Calculated properties

Ti2Nb2Ge7Si (C2), neutral Nb vacancy (next to 8 Ge and 2 Si), 24-atom cell by DFT (LDA) → DOS near EF (about ±0.4 eV) 0.390 states/eV per atom
As1 Ba1 Cu1 (P2_13), (001) face, thickness t = 6.6 Å by mTASK → valence band maximum below the vacuum level 2.1 eV
K2 Na1 Nb1 Se4, (100) thin film, roughly 12 angstroms thick, using the ordered phase's crystallographic axes, outermost selenium atoms replaced by sulfur by DFT-PBEsol → electron affinity (EA) 3.8 eV
C8 Mg7 N16 Y1 (C2/m), near configuration by DFT-PBEsol (remark: doubtful) → pair interaction energy (negative = attractive) -0.408 eV
GaMoO4F (P4/nmm), (100) surface, 13.6 Å film by DFT-r2SCAN (remark: doubtful: it includes the strain energy of another functional's geometry) → surface energy σ 0.5 J/m^2
As2 Be1 K2 Rb2 (R-3m), (11-20) face, thickness t = 14.2 Å by DFT-HSE06 → surface energy σ 0.3 J/m^2
Au6 In1 Pd1 (Fmmm) by MS-PBEl → DOS near EF (about ±0.4 eV) 0.338 states/eV per atom
AlAsSiS, In substituting for Al in a sheet, 1 in 12 by r2SCAN+D3(BJ)-ATM → theoretical largest eigenvalue gap in the neighborhood of the Fermi level 2.170 eV, theoretical HOMO-LUMO gap 2.170 eV
AsO2, sheet by DFT-HSE06 → electron affinity (EA) 4.4 eV
Zn5S2SeTe2 (I-4m2) by DFT-r2SCAN → harmonic mean of the directional hole effective masses 0.323 mₑ
ordered Hg0.5Zn0.5Te (Pna2_1), (100) face, thickness t = 11.5 Å by vdW-DF-C09 → valence band maximum below the vacuum level 5.2 eV
Ti5ZnGa2 (I4/mmm), (100) surface, 6.0 Å film by DFT (LDA) (remark: doubtful: it includes the strain energy of another functional's geometry) → surface energy σ 2.2 J/m^2
Co1 Ta2 (I4/mcm) by AM05 (remark: doubtful: the average over energy may be far from the value at the Fermi level itself, and can even change the other way) → DOS near EF (about ±0.4 eV) 0.927 states/eV per atom
F1 Ga1 S1 (R3m), two-dimensional structure, 1 monolayer by rVV10 → cleavage energy 0.5 J/m^2
ordered WSe0.5Te1.5 (Cm), two-dimensional structure, 4-layer slab by r2SCAN+SOC → theoretical VBM–CBM gap 0.2 eV
AlNbCN (P3m1) by HISS → DOS near EF (about ±0.4 eV) 0.358 states/eV per atom